Calculated properties

SrZrO3 in Amm2; DFT-PBEsol; density: 5.321 g/cm³; mean distance to the nearest neighbour: 2.145 Å; lattice constant a: 4.120 Å; lattice constant b: 5.826 Å; lattice constant c: 5.899 Å; mean distance from the Sr site to its 5 nearest neighbours: 2.705 Å; vs expt.: SrZrO3 (Pnma): density 5.48 g/cm³